Task: estimate the DFT-LDA result for cubic YCd (space group Pm-3m).
Answer: density of states within about 0.2 eV of the Fermi energy 1.217 states/eV per atom and Fermi velocity averaged over the Fermi surface 2.791 10⁵ m/s

Task: estimate the PET-OMat-S (machine-learned potential) result for tetragonal Mg2SSe (space group P-4m2).
Answer: orientation-averaged phonon thermal conductivity at room temperature 16.50 W/m·K, basal-plane (⊥ c) lattice thermal conductivity at room temperature 17.82 W/m·K, c-axis component of the lattice thermal conductivity tensor at room temperature 13.86 W/m·K and mean phonon thermal conductivity κ_ph at room temperature, excluding phonon-isotope scattering 17.44 W/m·K